Computed values

isolated Ti adatom on the bare InP(110) surface; r²SCAN+rVV10 (remark: this method missed its lab check on barriers; the adatom is metastable, as it's lower once it enters or rearranges the surface; it lies within the top layers, so is no ordinary adatom; assumes that the spin changes freely along the path); lowest hopping diffusion barrier: 0.887 eV; hopping diffusion barrier along the second easiest direction: 1.827 eV
isolated Cu_ad on pseudomorphic Cu_2ML/Mo(110); RPBE (remark: not checked against measurements; the search for paths was incomplete; a lower route may have been missed; it may sink or react before it hops; the adatom is partly embedded, or the surface buckles under it; the added element's arrangement is assumed); lowest hopping diffusion barrier: 0.163 eV; hopping diffusion barrier along the second easiest direction: 0.164 eV; E_exch, barrier for swapping with a top-layer atom: 0.146 eV
single adsorbed tantalum atom on (111)-oriented copper strained 1.5% in biaxial tension; r²SCAN+rVV10 (remark: not checked against measurements); lowest hopping diffusion barrier: 0.032 eV
isolated Re adatom on Cl-covered Si(111) (Cl bound 1:1 to the top-layer Si atoms); HSE06//r²SCAN+rVV10 (remark: the same calculation in r2SCAN+rVV10 missed its lab check on barriers; it has partly or wholly broken a bond of the surface; the program warned about an electronic state; assumes that the spin changes freely along the path); lowest hopping diffusion barrier: 0.727 eV
Y/Co(0001) (single adatom); r²SCAN+rVV10 (remark: this method missed its lab check on barriers); lowest hopping diffusion barrier: 0.019 eV
single adsorbed tungsten atom on (111)-oriented platinum strained 3% in biaxial tension; PBEsol (remark: not checked against measurements; the adatom is metastable, as it's lower once it enters or rearranges the surface); lowest hopping diffusion barrier: 0.629 eV
a single W adatom on Ta(110) with Zr in a quarter of its top layer; PBEsol (remark: not checked against measurements; the added element's arrangement is assumed); lowest hopping diffusion barrier: 1.605 eV; E_exch, barrier for swapping with a top-layer atom: 2.162 eV
single Na atom adsorbed on monolayer 1T-SnS2; PBEsol (remark: the same calculation in r2SCAN+rVV10 missed its lab check on barriers); lowest hopping diffusion barrier: 0.108 eV